Calculated properties

| Compound | Space group | System | Theory | Remark | Result |
|---|---|---|---|---|---|
| fluorinated rutile SnO2(110) (9.3 F/nm²) | - | reaction Sn* + 4 F* + 3 HCOOH(g) → Sn vacancy + SnF(HCOO)3(g) + 3 HF(g) at a top Sn atom (originally bonded to 5 O and 1 F), 1.29 nm² supercell | RPBE//r2SCAN+rVV10 | r2SCAN+rVV10 missed its lab check on which materials etch; sensitive to the slab's thickness | overall reaction energy per atom removed 2.76 eV |
| vapor-phase ligand metathesis of SnCl4 with GeH4 giving SnHCl3 and GeH3Cl | - | - | transition-state theory with Eckart tunneling on PBE0-D3(BJ)//ωB97X-D3(BJ) | not checked against measurements | log10 of the rate constant in cm³ molecule⁻¹ s⁻¹ (100 °C, high-pressure limit) -31.3; log10 of the rate constant in cm³ molecule⁻¹ s⁻¹ (200 °C, high-pressure limit) -27.3; log10 of the rate constant in cm³ molecule⁻¹ s⁻¹ (300 °C, high-pressure limit) -24.7; log10 of the rate constant in cm³ molecule⁻¹ s⁻¹ (400 °C, high-pressure limit) -22.8 |
| O vacancy near the interface of orthorhombic HfO2(100) on amorphous Al2O3 | - | 0.1 Å from interface 2 in a-Al2O3, coordinated by 2 Al and 2 Hf | hybrid DFT (HSE06) | one site in one model; a lower structure may be missing; this method missed its lab check; includes rebonding | mass-weighted displacement ΔQ between the charge states (+2/0) 8.3 amu^½ Å |
| Ge(110) with 1 ML on-top H (one per top Ge) and 0.7 O/nm² adsorbed | - | removal of one surface atom as Ge(g), 1.36 nm² supercell | rev-vdW-DF2//r2SCAN+rVV10 | not checked against measurements; an upper bound | removal energy (at the easiest site found, with any ligands taken from the surface) 5.64 eV |
| As vacancy near the interface of pseudomorphic Al0.25Ga0.75As on GaAs(001) | - | d = 6.4 Å from interface 1 into GaAs, NN: 4 Ga | TASK | one site in one model; one charge is only metastable; the same calculation in HSE06 missed its lab check | transition level above valence band of GaAs (+3/+2) -0.05 eV; transition level above valence band of GaAs (+3/+1) -0.22 eV; transition level above valence band of GaAs (+2/+1) -0.39 eV |
| diamond cubic Si | No. 227 | Cr–Au defect pair (Cr_i–Au_Si), charge state 0, total spin 3/2, approximate point group C3v | PBEsol on HSE06 geometries | may be spin-contaminated; sensitive to the k-mesh | net spin on all the Au atoms -0.09 electrons; net spin on all the Cr atoms 2.65 electrons; net spin on all the Si atoms 0.44 electrons |
| amorphous In-Ga-Zn oxide (In:Ga:Zn = 1:3:6) | - | Zn atom (neighbours O at 1.89, 2.00 and 2.02 Å; H at 1.65 Å; nearest metal Zn at 2.90 Å; 1.65 Å from the defect) at an O vacancy holding one H (charge +1; as H on metal; the missing O was bonded to 1 In, 1 Ga and 2 Zn; nearest metals Zn at 1.9 Å, Zn at 2.0 Å, Ga at 2.4 Å, In at 2.4 Å and Zn at 2.9 Å) | LAK ΔSCF on r2SCAN geometries | not checked against measurements; a learned potential made the glass; without the cell's charged background, about 0.2 eV higher per unit of positive charge | core-level Zn 2p binding-energy shift (relative to its element's mean in the defect-free film) 0.52 eV |
| NiCp(NO) adsorbed on Si-terminated NiSi2(111) precovered with 2.6 N(CH3)2 per nm² | - | supercell area of 1.15 nm² | rev-vdW-DF2 | - | shortest bond from adsorbate Ni to surface Si 2.23 Å; shortest bond from adsorbate N to surface Si 1.83 Å; shortest bond from adsorbate N to surface Ni 2.01 Å; shortest bond from adsorbate O to surface Si 1.74 Å; longest Ni-C bond length within the adsorbate 2.17 Å; longest C-C bond length within the adsorbate 1.44 Å |
| hydroxylated wurtzite ZnO(0001) (5.6 bridging OH/nm²) | - | C atom (in C2H5OZn; bonded to 3 H and C) of the adsorbed product of the step O-ZnEt* + H2O2 → O-Zn(OEt)* + H2O (earlier: ZnEt2 binds at O-H and loses Et as C2H6), adsorption density 0.92 nm⁻² | HSE06 ΔSCF on r2SCAN+rVV10 geometries | its lab check passed, but had no case like this; the slab has an unscreened polarization field; the slab's own field lowers the top's lines by roughly 0.2 eV against the substrate's; the product may have lower forms | core-level C 1s binding energy (from the vacuum level of the adsorbate-free surface, calibrated to one measured line) 288.23 eV |
| a-In–Ga–Zn–O with cation ratio In:Ga:Zn = 2:3:1 | - | O atom (bonded to 2 In and 1 Zn; 3.25 Å from the defect) at an O vacancy with one H 6.0 Å away (charge -1; as H on metal; the missing O was bonded to 1 In and 2 Ga; the metals nearest to the vacant site are In at 2.0 Å, Zn at 2.3 Å, Ga at 2.5 Å, Ga at 3.0 Å and In at 3.1 Å) | LAK on r2SCAN geometries | such values missed their lab check; a learned potential made the glass; it may ionize in a larger cell; metals trap two of the electrons, and in HSE06 such forms are almost never as stable as charge +1 | quadrupole coupling C_Q of ¹⁷O 4.91 MHz |
| reaction CO* → C* + O* on Ru/Si-terminated CsCl-type RuSi(110) precovered with 6.2 CO per nm² | - | supercell area of 0.97 nm² | rev-vdW-DF2 | this method missed its lab check on clean surfaces' barriers; the surface itself rearranges | activation barrier from the adsorbed reactant 2.35 eV; reverse activation barrier from the separately adsorbed products 1.90 eV; energy of the transition state relative to the gas-phase reactant 0.97 eV; energy of the transition state less that on the clean surface, both relative to the gas -0.09 eV |
| a-La2O3/a-HfO2 stack | - | O atom (bonded to 4 La at 2.27 to 2.55 Å; 4.4 Å from the defect's centre; 5.0 Å into the amorphous La2O3 from the interface) at an O vacancy (charge 0; 3.5 Å into the amorphous La2O3 from the interface) in a stack | HSE06 ΔSCF | atoms' shifts narrowly missed their lab check; one small model of the interface; includes a wider rearrangement of the stack; atoms move off their sites; the atoms were relaxed in a higher electronic state | core-level O 1s binding-energy shift (relative to the same atom without the defect) 0.04 eV |
| amorphous phase of GeSe2 | - | one Ne atom, at one cell's bottleneck, in a ring of 10 Ge and 10 Se atoms, centred 2.5 Å from the nearest atom of the undisturbed glass, closest contact Ne to Se 2.78 Å | transition-state theory on r2SCAN+rVV10 | not checked against measurements; a learned potential made the glass; uncertain by an order of magnitude or more; a real film may be far more permeable | log10 of the permeability in mol/(m s Pa) (that cell's, dilute gas, 25 °C) -17.2; log10 of the permeability in mol/(m s Pa) (that cell's, dilute gas, 200 °C) -15.9; log10 of the permeability in mol/(m s Pa) (that cell's, dilute gas, 400 °C) -15.2 |
| a-In–Ga–Zn–O with cation ratio In:Ga:Zn = 4:2:3 | - | In atom (with a share of the trapped electrons; neighbours O at 2.13, 2.17 and 2.25 Å; nearest metal In at 2.95 Å; 1.88 Å from the defect) at an O vacancy with one H 3.5 Å away (charge -1; as H on metal; the missing O was bonded to 3 In and 1 Zn; the metals nearest to the vacant site are In at 1.9 Å, In at 2.2 Å, In at 2.2 Å, In at 2.4 Å and Zn at 2.9 Å) | HSE06 ΔSCF on r2SCAN geometries | not checked against measurements; a learned potential made the glass; it may ionize in a larger cell; metals trap two of the electrons, and in HSE06 such forms are almost never as stable as charge +1; without the cell's charged background, about 0.2 eV higher per unit of positive charge | core-level In 3d binding-energy shift (relative to its element's mean in the defect-free film) -0.56 eV |
| amorphous InGaO_x (In/Ga = 1/2) | - | Ga atom (with a share of the trapped electrons; neighbours O at 1.85, 1.96 and 1.98 Å; nearest metal In at 2.73 Å; 2.54 Å from the defect) at interstitial H (charge -1; as a hydroxyl; nearest metals Ga at 2.4 Å, Ga at 2.5 Å, Ga at 2.5 Å, In at 2.9 Å and Ga at 3.2 Å) | HSE06 on r2SCAN geometries | such values missed their lab check; a learned potential made the glass; metals trap two of the electrons, and in HSE06 such forms are almost never as stable as charge +1 | quadrupole coupling C_Q of ⁷¹Ga 24.6 MHz; field-gradient asymmetry η 0.52 |
| In2O3 (amorphous) | - | In atom (bonded to 6 O; 3.15 Å from the defect) at interstitial H (charge +1; as a hydroxyl; nearest metals In at 2.5 Å, In at 2.6 Å, In at 2.7 Å, In at 2.8 Å and In at 2.9 Å) | DFT (r2SCAN) | such values missed their lab check, which had only other elements; a learned potential made the glass | quadrupole coupling C_Q of ¹¹⁵In 265 MHz; field-gradient asymmetry η 0.60 |
| bare monoclinic HfO2(001) | - | Si atom (in Cl4Si2; bonded to 2 Cl and Si, and to O of the surface; one of 2 alike) of reacted Si2Cl6 (split into Cl4Si2 (on O) and 2 × Cl (on Hf)), coverage 0.95 per nm² | HSE06 ΔSCF on r2SCAN+rVV10 geometries | its lab check passed, but had no case like this; the surface is metastable, as it has a lower form; other products may be lower | core-level Si 2p3/2 binding energy (from the vacuum level of the adsorbate-free surface, calibrated to one measured line) 107.21 eV |
| Al(CH3)2Cl* → Al(CH3)2* + Cl* step on Al/Ni-terminated NiAl(110) carrying 1.2 preadsorbed N,N'-diisopropylacetamidinate (iPr-amd) ligands per nm² | - | 1.64 nm² cell, iPr-amd: N,N'-diisopropylacetamidinate | rev-vdW-DF2 | - | Al-Cl distance in the transition state (breaking bond) 2.84 Å; magnitude of the transition state's imaginary frequency (rigid slab) 62 cm-1; net Bader charge on the adsorbate in the transition state -0.21 e; zero-point correction to the forward barrier -0.02 eV |
| MgZnSe2 | No. 115 | interstitial Na atom (Na_i), ordered alloy, chemical potentials referenced to the elemental phases | rev-vdW-DF2 with HSE06 band edges | a lower state may be missing; not checked against measurements | formation energy with Fermi level in mid gap -0.20 eV; most stable charge with Fermi level in mid gap 1 e |
| bare Al(111) | - | band of the rock of CH3 bonded to N (mixed with the antisymmetric deformation of CH3 bonded to N; the highest in wavenumber of 3 such; 4 modes per cell) at the reacting site after the step Hf(NMe2)4 → Hf(NMe2)3* + NMe2*, 1.1 nm² cell | r2SCAN+rVV10 | not checked against measurements; the product may have lower forms | infrared intensity (per cell, field normal to the surface) 12 km/mol |
| BN | No. 216 | recoiling N atom, individual trajectory, 184-atom cell, T = 0 K, struck atom bound to 4 B atoms and given 32.6 eV of kinetic energy, directed about 3° from [111] and 68° from the direction of a bonding partner, B atom 4.7 Å forward along the recoil axis at a lateral offset of 0.2 Å | RPBE on r2SCAN geometries | not checked against measurements | potential energy over the perfect crystal's (at the trajectory's highest frame) 24.83 eV |
| zircon (ZrSiO4) | - | P substituting for Si (PSi), spin-polarized, total moment 1 μB at charge state -2 and 0 μB at charge state -3, not the lowest-energy structure but a metastable one at charge state -2 | DD-r2SCAN + one-dimensional multiphonon theory with HSE06 coupling | it has rearranged away from the named sites; one charge is never the lowest (negative U); the repulsion is overstated; such values missed their lab check badly, and real capture can be far faster | direct multiphonon capture cross-section at 300 K (electron capture at charge -2) 4.4e-22 cm² |
| O(2×2)/Ru(0001) surface with hcp-site O at 1/4 ML coverage | - | C atom (bonded to H, 2 C and Hf; one of 8 alike) of intact adsorbed Hf(MeCp)2Me(OMe), adsorption density 0.57 nm⁻² | r2SCAN ΔSCF on r2SCAN+rVV10 geometries | not checked against measurements; at best metastable, as a reacted form is lower | core-level C 1s binding-energy shift (relative to C bonded to H, 2 C and Hf in gaseous Hf(MeCp)2Me(OMe), a mean over 8 such atoms, after adding the adsorbate-free surface's work function) -0.12 eV; initial-state part of the C 1s shift (relative to C bonded to H, 2 C and Hf in gaseous Hf(MeCp)2Me(OMe), a mean over 8 such atoms, after adding the adsorbate-free surface's work function) 1.41 eV; final-state (screening) part of the C 1s shift (relative to C bonded to H, 2 C and Hf in gaseous Hf(MeCp)2Me(OMe), a mean over 8 such atoms, after adding the adsorbate-free surface's work function) -1.53 eV |
| zinc-blende ZnS | No. 216 | Pd substituting for Zn (PdZn) | hybrid DFT (HSE06) | - | emission width at 300 K (electron capture at charge 0) 0.32 eV |
| GaN in the flat-layer P6_3/mmc-type hexagonal structure (planarity imposed), with Zn on 8.33% and Si on 8.33% of cation sites | - | epitaxially strained to the (0001) plane of the wurtzite phase at 0% biaxial strain, single Ga40Zn4Si4N48 SQS | DFT-LDA | not checked against measurements | energy relative to the wurtzite film 547.5 meV per formula unit |
| TaN(001)/a-HfO2/TaN(001) stack with 4.8 extra O atoms per nm² | - | added O atom (bonded to 4 Ta at 1.99 to 2.07 Å; 3.2 Å into the electrode from the electrode's outer plane) at interstitial O (3.2 Å into the electrode from the electrode's outer plane) in a stack | PBEsol ΔSCF on r2SCAN geometries | atoms' shifts narrowly missed their lab check; one small model of the interface; the stack has a lower, rebuilt form; includes a wider rearrangement of the stack | core-level O 1s binding energy (from the Fermi level, calibrated to one measured line) 531.72 eV |
| luzonite-type Ga3AlAs4 | - | F substituting for As (FAs), ordered alloy | DFT (r2SCAN) | - | Bader charge of the F atom (defect charge +2) -0.92 e; Bader charge of the F atom (defect charge 0) -0.93 e; Bader charge of the F atom (defect charge -2) -0.94 e |
| N in place of O close to the boundary between an amorphous Al2O3 film and the underlying bixbyite-structure In2O3(001) | - | 2.5 Å past interface 1 into the bixbyite In2O3 | HISS | one site in one model; a metastable level in HSE06; includes a wider rearrangement of the stack; the same calculation in HSE06 missed its lab check | transition level above valence band of bixbyite In2O3 (+3/+2) 2.78 eV; transition level above valence band of bixbyite In2O3 (+2/+1) 2.36 eV |
| the reaction SiH3N(CH3)2* → SiH2N(CH3)2* + H* on Si-terminated TaSi2(10-12) precovered with 7.9 Cl per nm² | - | 1.53 nm² cell | harmonic transition-state theory on RPBE//rev-vdW-DF2 | the layer has a lower arrangement that the search missed; the surface itself rearranges; the layer rearranges into a higher form than its reference, and a lower one may exist; may include a further rebuilding of the surface; any barrier to entering the layer is left out; may be too fast, as any rise to the separated fragments isn't counted | log10 of the reaction probability per collision from the gas (300 °C, if the layer doesn't block it) -18.2 |
| amorphous GaZnO_x (Ga/Zn = 1/5) | - | Ga atom (bonded to 4 O at 1.81 to 1.88 Å) (the lower in coupling of 2 such), no defects, quench #5 | HSE06 on r2SCAN geometries | such values missed their lab check; a learned potential made the glass | quadrupole coupling C_Q of ⁷¹Ga -13.0 MHz |
| wurtzite AlN | - | Sc–Ca defect pair (ScAl–CaAl), charge 0, spin 1/2, about C1 symmetry, nucleus: N with 3 Al at 1.90 to 1.93 Å and 1 Ca at 2.23 Å, with the most spin | PBEsol on HSE06 geometries | - | isotropic ¹⁴N hyperfine coupling a 15.0 MHz; axial ¹⁴N hyperfine coupling b (A∥ = a + 2b) 25.4 MHz; quadrupole coupling eQVzz/h of ¹⁴N 3.28 MHz; net spin on the atom (in its Voronoi cell) 0.539 electrons |
| reaction of H2O with Si(OH)3(PH2) in water to give Si(OH)4 and PH3 | - | 1 M undissociated species in pure water, implicit solvent only | DLPNO-CCSD(T)/CBS//B3LYP-D4 plus ωB97M-V/SMD solvation | checked against only a few measurements | Gibbs energy of reaction at 25 °C -95.8 kJ/mol |